DFT results

We ran HSE06 on the complex formed by a zinc substitutional and a germanium substitutional in silicon (charge +1, spin 3/2, about C3v symmetry, nucleus: Si with 4 Si at 2.36 Å, 5.95 Å from the atom with the most spin, mean of 6 alike) (remark: the ground state is unsure; probably depends on the cell's size; sensitive to the k-mesh; the isotropic part lacks core polarization) and found that its A_iso(²⁹Si) is -2.54 MHz and its b(²⁹Si) (A∥ = a + 2b) is -1.62 MHz.

We ran rev-vdW-DF2 on H2O on the Si/Ti-terminated C54 TiSi2(131) surface (a < b < c setting) (remark: this method missed its lab check) and found that its E_ad (negative = bound) is -1.12 eV.

We ran r²SCAN with HSE06 band edges on interstitial Pd in α-quartz SiO2 in P3221 (in the growth that favours it most, with chemical potentials relative to the elements of 0 eV for Pd) (remark: a lower state may be missing; not checked against measurements) and found that its formation energy (charge +1, Fermi level at VBM) is -0.35 eV, its formation energy (charge 0, Fermi level at VBM) is 3.90 eV, its formation energy (charge -1, Fermi level at VBM) is 10.57 eV, its formation energy (charge -2, Fermi level at VBM) is 17.53 eV and its defect formation enthalpy with the Fermi energy at midgap is 3.55 eV.

We ran HSE06 on r²SCAN geometries on the intrinsic stacking fault on (111) in GaAs in F-43m (with 10×10²⁰ free holes per cm³) (remark: not checked against measurements) and found that its fault energy per unit area is 41.4 mJ/m².

When the Ga + Zr system (two neutral atoms in free space) (zero of energy at infinitely separated atoms, lowest electronic state obtained) is calculated with scalar-relativistic r²SCAN (remark: not checked against measurements), the interatomic potential energy U(r) at r = 0.7 Å is 590.2 eV, the interatomic potential energy U(r) at r = 0.8 Å is 348.2 eV and the interatomic potential energy U(r) at r = 0.9 Å is 217.0 eV.

When zirconium incorporated on the aluminum sublattice in aluminum antimonide (Δμ_i = 0 for all elements, relative to the elemental phases) is calculated with HSE06 (remark: a hybrid suits this metal reservoir poorly; not checked against measurements), the defect formation enthalpy with the Fermi energy at midgap is 1.37 eV, the lowest-formation-energy charge state at midgap is 0.00 e, the formation energy (charge +1, Fermi level at VBM) is 0.57 eV, the formation energy (charge 0, Fermi level at VBM) is 1.37 eV and the formation energy (charge -1, Fermi level at VBM) is 2.75 eV.

When S_Rh in RhAl(110) (Al/Rh-terminated, site depth 2.3 Å) (S displaced from the lattice site after relaxation) is calculated with rev-vdW-DF2 (remark: this method missed its lab check on pure metals), the substitution energy of S for Rh (S referenced to gas-phase H2S minus H2, Rh to solid Rh) is 2.66 eV and the segregation energy relative to the equivalent site 4.3 Å below the surface (negative if this site is favored) is -0.89 eV.

When the initial uptake of RuO4 after the inhibitor trichloro(propyl)silane (100 Pa; a full layer wherever it stays) on bare Cu(111) vs. methylated a-SiO2 as a SiOCH model (2.8 nm⁻² Si-CH3, 1.4 nm⁻² OH) (precursor partial pressure 10 Pa) is calculated with transition-state theory on optB88-vdW//r²SCAN+rVV10 (no better than guessing on published processes) (remark: r2SCAN+rVV10 missed its lab check on sticking probabilities; first steps on ideal surfaces, not a film's selectivity; one patch of a glass that a learned potential made; the slab may have a lower form; this approach missed its lab check on selectivity; uptake on Cu(111) is rough; uptake on SiOCH may be too low), the orders of magnitude by which uptake on Cu(111) is faster than on SiOCH at 150 °C is 12.0, the orders of magnitude by which uptake on Cu(111) is faster than on SiOCH at 250 °C is 10.5 and the orders of magnitude by which uptake on Cu(111) is faster than on SiOCH at 350 °C is 9.5.

We ran scalar-relativistic r²SCAN on a single gas-phase pair of neutral Zn atoms (in the lowest electronic state located) and found that its splitting between the two lowest-energy electron configurations found (R = 1.3 Å) is 0.32 eV, its splitting between the two lowest-energy electron configurations found (R = 1.4 Å) is 0.03 eV, its splitting between the two lowest-energy electron configurations found (R = 1.5 Å) is 0.23 eV, its splitting between the two lowest-energy electron configurations found (R = 1.6 Å) is 0.47 eV and its splitting between the two lowest-energy electron configurations found (R = 1.8 Å) is 0.89 eV.

We ran optB88-vdW//r²SCAN+rVV10 on tetrakis(dimethylamido)hafnium adsorbed on a full inhibitor layer of acetylacetone (enol) (bound by Hacac → C5H7O2* + ½ H2; 3.3 per nm²), less one molecule per cell, on pristine Mo(110) (slab cell with a surface area of 1.54 nm²) (remark: not checked against measurements) and found that its non-dissociative adsorption energy (negative if bound) is -0.99 eV.

We ran rev-vdW-DF2 on HCN_ads → CH_ads + N_ads on silicon-terminated tetragonal MoSi2(112) (remark: this method missed its lab check; the surface itself rearranges) and found that its activation barrier relative to the adsorbed reactant is 1.06 eV and its TS energy vs. gas-phase reactant is -0.60 eV.

We ran rev-vdW-DF2 on Mo_W in W(100) (site depth 1.5 Å) and found that its Δz of Mo from the topmost clean-surface atoms (positive outward) is -1.47 angstrom, its Mo displacement from the ideal lattice site is 0.01 angstrom, its Mo–W nearest-neighbour distance is 2.49 angstrom, its Mo Bader charge is 0.13 e and its largest atomic displacement in the host lattice is 0.02 angstrom.